DFT results

Formula, System, Method, Remark, Result
clean (110) surface of tungsten, "inhibitor layer of diethyl sulfide (bound by Et2S → C2H5S* + C2H5*), 1.48 nm² cell", RPBE//r²SCAN+rVV10, r2SCAN+rVV10 missed its lab check on layers' densities and losses, incremental reaction energy per molecule from 0 to 0.7 molecules per nm² -1.78 eV; incremental reaction energy per molecule from 0.7 to 1.3 molecules per nm² -1.75 eV; incremental reaction energy per molecule from 1.3 to 2 molecules per nm² -1.34 eV; incremental reaction energy per molecule from 2 to 2.7 molecules per nm² -0.69 eV; incremental reaction energy per molecule from 2.7 to 3.4 molecules per nm² 1.94 eV
amorphous SiO₂ film surface with an areal OH density of 4.1/nm², "inhibitor layer of (tert-butyl)(dimethylamino)dimethylsilane (bound by SiMe2(tBu)(NMe2) + H* → SiC6H15* + C2H7N), 1.45 nm² cell", optB88-vdW//r²SCAN+rVV10, r2SCAN+rVV10 missed its lab check on layers' densities and losses; one patch of a glass that a learned potential made; the slab has a lower form, incremental reaction energy per molecule from 0 to 0.7 molecules per nm² -1.30 eV; incremental reaction energy per molecule from 0.7 to 1.4 molecules per nm² -1.16 eV; incremental reaction energy per molecule from 1.4 to 2.1 molecules per nm² -0.95 eV; incremental reaction energy per molecule from 2.1 to 2.8 molecules per nm² -0.22 eV
clean (0001) surface of ruthenium, "inhibitor layer of methanesulfonic acid (bound by MeSO3H → CH3SO3* + ½ H2), 1.57 nm² cell", optB88-vdW//r²SCAN+rVV10, r2SCAN+rVV10 missed its lab check on layers' densities and losses, incremental reaction energy per molecule from 0 to 0.6 molecules per nm² -1.96 eV; incremental reaction energy per molecule from 0.6 to 1.3 molecules per nm² -1.95 eV; incremental reaction energy per molecule from 1.3 to 1.9 molecules per nm² -1.92 eV; incremental reaction energy per molecule from 1.9 to 2.5 molecules per nm² -1.92 eV; incremental reaction energy per molecule from 2.5 to 3.2 molecules per nm² -1.85 eV; incremental reaction energy per molecule from 3.2 to 3.8 molecules per nm² -1.86 eV
bare Mo(110), "ordered monolayer of the carboxylic acid C12H24O3 (R-COOH → RCOO* + ½ H2, R = 11-hydroxyundecyl)", rev-vdW-DF2, "not checked against measurements; a small difference, which magnifies errors; at one density or more, a carboxylate has bent over, and binds through its carbon too", differential reaction energy per molecule from 3.58 to 4.09 molecules/nm² (negative = favorable) -2.6 eV; differential reaction energy per molecule from 4.09 to 4.77 molecules/nm² (negative = favorable) -2.6 eV
amorphous Si3N4 with 4.3 NH2 and 4.3 NH per nm², "inhibitor layer of 1,2,4-triazole (bound by triazole + NH2* → C2H2N3* + NH3), 1.16 nm² cell", r²SCAN+rVV10, this method missed its lab check on layers' densities and losses; one patch of a glass that a learned potential made; the slab has a lower form; this layer may not form, incremental reaction energy per molecule from 0 to 0.9 molecules per nm² -0.49 eV; incremental reaction energy per molecule from 0.9 to 1.7 molecules per nm² -0.40 eV; incremental reaction energy per molecule from 1.7 to 2.6 molecules per nm² -0.11 eV; incremental reaction energy per molecule from 2.6 to 3.4 molecules per nm² 0.06 eV; incremental reaction energy per molecule from 3.4 to 4.3 molecules per nm² 0.12 eV
amorphous HfO₂ film surface with an areal OH density of 6.7/nm², "inhibitor layer of acetic acid (bound by AcOH + OH* → C2H3O2* + H2O), 1.19 nm² cell", r²SCAN+rVV10, this method missed its lab check on layers' densities and losses; one patch of a glass that a learned potential made, incremental reaction energy per molecule from 0 to 0.8 molecules per nm² -0.56 eV; incremental reaction energy per molecule from 0.8 to 1.7 molecules per nm² -0.50 eV; incremental reaction energy per molecule from 1.7 to 2.5 molecules per nm² -0.58 eV; incremental reaction energy per molecule from 2.5 to 3.3 molecules per nm² -0.58 eV; incremental reaction energy per molecule from 3.3 to 4.2 molecules per nm² -0.62 eV; incremental reaction energy per molecule from 4.2 to 5 molecules per nm² -0.05 eV
amorphous Ta₂O₅ film surface with an areal OH density of 4.7/nm², "inhibitor layer of butylphosphonic acid (bound by BuPO3H2 + OH* → PC4H10O3* + H2O), 1.27 nm² cell", r²SCAN+rVV10, this method missed its lab check on layers' densities and losses; one patch of a glass that a learned potential made; sensitive to the site; the slab has a lower form, incremental reaction energy per molecule from 0 to 0.8 molecules per nm² -1.52 eV; incremental reaction energy per molecule from 0.8 to 1.6 molecules per nm² -1.33 eV; incremental reaction energy per molecule from 1.6 to 2.4 molecules per nm² -1.31 eV; incremental reaction energy per molecule from 2.4 to 3.1 molecules per nm² -0.94 eV; incremental reaction energy per molecule from 3.1 to 3.9 molecules per nm² -1.34 eV; incremental reaction energy per molecule from 3.9 to 4.7 molecules per nm² -0.77 eV
pristine (111) facet of Ag, "ordered monolayer of the phosphonic acid C4H11O3P (R-PO(OH)2 → RPO3H* + ½ H2, R = butyl)", BEEF-vdW on rev-vdW-DF2 geometries, "not checked against measurements; a small difference, which magnifies errors", differential reaction energy per molecule from 3.47 to 3.97 molecules/nm² (negative = favorable) -1.5 eV; differential reaction energy per molecule from 3.97 to 4.63 molecules/nm² (negative = favorable) 0.4 eV
bare Cu(111), "inhibitor layer of hexamethyldisilazane (bound by SiMe3(NHSiMe3) → Si2C6H18N* + ½ H2), 1.48 nm² cell", RPBE//r²SCAN+rVV10, r2SCAN+rVV10 missed its lab check on layers' densities and losses; this layer may not form, incremental reaction energy per molecule from 0 to 0.7 molecules per nm² 1.96 eV; incremental reaction energy per molecule from 0.7 to 1.3 molecules per nm² 1.56 eV; incremental reaction energy per molecule from 1.3 to 2 molecules per nm² 2.41 eV
clean TiN(100), "inhibitor layer of butanethiol (bound by BuSH → C4H9S* + ½ H2), 1.78 nm² cell", RPBE//r²SCAN+rVV10, r2SCAN+rVV10 missed its lab check on layers' densities and losses; its electronic state is in doubt, incremental reaction energy per molecule from 3.9 to 4.5 molecules per nm² -0.09 eV; incremental reaction energy per molecule from 4.5 to 5 molecules per nm² 0.86 eV; incremental reaction energy per molecule from 5 to 5.6 molecules per nm² 1.21 eV; incremental reaction energy per molecule from 5.6 to 6.2 molecules per nm² 1.36 eV
bare (0001)-oriented α-Al₂O₃ substrate, "ordered monolayer of the carboxylic acid C9H18O2 (R-COOH → RCOO* + H*, R = octyl, H* on a surface anion)", rev-vdW-DF2, "not checked against measurements; a small difference, which magnifies errors", differential reaction energy per molecule from 2.56 to 3.41 molecules/nm² (negative = favorable) -3.2 eV; differential reaction energy per molecule from 3.41 to 5.11 molecules/nm² (negative = favorable) -2.5 eV
clean (111) surface of platinum, "inhibitor layer of (dimethylamino)trimethylsilane (bound by SiMe3(NMe2) → SiC5H14N* + ½ H2), 1.67 nm² cell", RPBE//r²SCAN+rVV10, r2SCAN+rVV10 missed its lab check on layers' densities and losses, incremental reaction energy per molecule from 0 to 0.6 molecules per nm² 0.71 eV; incremental reaction energy per molecule from 0.6 to 1.2 molecules per nm² 0.98 eV; incremental reaction energy per molecule from 1.2 to 1.8 molecules per nm² 1.21 eV; incremental reaction energy per molecule from 1.8 to 2.4 molecules per nm² 2.21 eV